First-principles data

* NbRh [P4/mmm], (101) surface plane, 6.8-Å-thick slab: HSE12s+SOC density of states within about 0.2 eV of the Fermi level 0.812 states/eV per atom
* La₃RhSe₂, (001) surface slab, thickness: approx. 9 Å, indexing: ordered cell, substitution: S for outermost Se: WC density of states within about 0.2 eV of the Fermi level 0.716 states/eV per atom
* LaPdIn [P-62m], (10-10) surface plane, 13.1-Å-thick slab: HSE06 density of states within about 0.2 eV of the Fermi level 0.624 states/eV per atom
* CaMg₄Pd₂ [P4₂/mnm], (001) surface plane, 11.0-Å-thick slab: SCAN+rVV10 density of states within about 0.2 eV of the Fermi level 0.478 states/eV per atom
* Ca₃PdAl₃Ge₂ [P-62m]: HSE06 (remark: doubtful) density of states within about 0.2 eV of the Fermi level 0.331 states/eV per atom
* SrGa5 [P6/mmm], (11-20) surface, 9.1 Å film: HSEsol (remark: doubtful) density of states within about 0.2 eV of the Fermi level 0.428 states/eV per atom
* W₂MoGe₃Si₃ [I4mm]: r2SCAN density of states within about 0.2 eV of the Fermi level 0.101 states/eV per atom, shear modulus (Hill average) 177.7 GPa, Young's modulus (Hill average) 413.4 GPa, Poisson's ratio (Hill average) 0.163, longitudinal speed of sound in a polycrystal 6.666 km/s, transverse speed of sound in a polycrystal 4.229 km/s
* CaIrP [I4₁md], (100) surface plane, 8.3-Å-thick slab: r2SCAN+SOC density of states within about 0.2 eV of the Fermi level 0.431 states/eV per atom
* Nb2CoSi2 [C2/m], (010) surface, 5.5 Å film: HSE06 density of states within about 0.2 eV of the Fermi level 0.542 states/eV per atom
* La₂Cu₂O₅ [C2/m], (100) surface plane, 6.1-Å-thick slab: PBEsol density of states within about 0.2 eV of the Fermi level 0.280 states/eV per atom
* Mo₆Cr₇ [R-3m], (10-11) surface plane, 8.2-Å-thick slab: r2SCAN density of states within about 0.2 eV of the Fermi level 1.083 states/eV per atom
* HfTa2Mn3 [P4/mmm], (110) surface, 4.3 Å film: r2SCAN density of states within about 0.2 eV of the Fermi level 0.853 states/eV per atom, spin polarisation near the Fermi level -18.86 %, largest spin moment on one atom 2.902 μB
* NbW2Mo8 [C2/m], (100) surface, 11.2 Å film: r2SCAN+SOC density of states within about 0.2 eV of the Fermi level 0.720 states/eV per atom
* NiB [Pnma], (010) surface plane, 8.9-Å-thick slab: PBEsol density of states within about 0.2 eV of the Fermi level 0.373 states/eV per atom
* TiCo2Al2, (100) film, about 11 Å thick: EV93 density of states within about 0.2 eV of the Fermi level 0.710 states/eV per atom, spin polarisation near the Fermi level 2.19 %, largest spin moment on one atom 1.408 μB
* Fe₄Co₃ [R-3m], (0001) surface plane, 17.0-Å-thick slab: LDA (remark: doubtful) density of states within about 0.2 eV of the Fermi level 0.798 states/eV per atom, spin polarisation near the Fermi level -54.86 %
* Pt₂CuIn₄ [R-3m], (10-11) surface plane, 11.0-Å-thick slab: LDA density of states within about 0.2 eV of the Fermi level 0.414 states/eV per atom
* WCoGe [P-62m]: PBEsol density of states within about 0.2 eV of the Fermi level 1.135 states/eV per atom, spin polarisation near the Fermi level -19.98 %, largest spin moment on one atom 0.554 μB
* Sr₂Pt₂In [C2/c], (100) surface plane, 5.0-Å-thick slab: r2SCAN (remark: doubtful) density of states within about 0.2 eV of the Fermi level 0.565 states/eV per atom
* Ag₈In₃ [C2/m], (110) surface plane, 7.4-Å-thick slab: PBEsol (remark: doubtful) density of states within about 0.2 eV of the Fermi level 0.376 states/eV per atom
* Zr₃Au [P4/mmm], (110) surface plane, 9.0-Å-thick slab: HSE06 density of states within about 0.2 eV of the Fermi level 1.049 states/eV per atom
* Zr₂GaC [R3m], (11-20) surface plane, 4.9-Å-thick slab: PBEsol density of states within about 0.2 eV of the Fermi level 0.769 states/eV per atom
* Sc₅Au₄In [P4/mmm], (101) surface plane, 13.2-Å-thick slab: r2SCAN+SOC density of states within about 0.2 eV of the Fermi level 0.644 states/eV per atom
* TaIr₅ [Cmmm]: WC density of states within about 0.2 eV of the Fermi level 0.605 states/eV per atom
* IrO₂ [P4₂/mnm], (100) surface plane, 11.2-Å-thick slab: r2SCAN (remark: doubtful: the cells may differ in a second way, such as a distortion that only some of them made, so their differences needn't come from the stated change) density of states within about 0.2 eV of the Fermi level 0.781 states/eV per atom
* In₃Se₂S₂ [C2/m], (110) surface plane, 7.4-Å-thick slab: BEEF-vdW density of states within about 0.2 eV of the Fermi level 0.420 states/eV per atom
* Al₈Si [I4/mmm], (101) surface plane, 3.6-Å-thick slab: r2SCAN (remark: doubtful) density of states within about 0.2 eV of the Fermi level 0.656 states/eV per atom
* CoGa₂ [Cmcm], (001) surface plane, 12.1-Å-thick slab: r2SCAN density of states within about 0.2 eV of the Fermi level 0.505 states/eV per atom
* Nb₃W₂Mo₂ [R-3m], (10-11) surface plane, 11.5-Å-thick slab: r2SCAN+SOC density of states within about 0.2 eV of the Fermi level 0.793 states/eV per atom
* Pt₅In, (010) surface slab, approximately 8 Å thick, {110} in cubic notation, with rhodium replacing the outermost platinum: HISS density of states within about 0.2 eV of the Fermi level 0.351 states/eV per atom, spin polarisation near the Fermi level -10.68 %, largest spin moment on one atom 1.387 μB
* Zr₄NiCu [I422]: HISS density of states within about 0.2 eV of the Fermi level 0.784 states/eV per atom
* SrLa₂ [I4/mmm], (110) surface plane, 7.9-Å-thick slab: AM05 density of states within about 0.2 eV of the Fermi level 1.600 states/eV per atom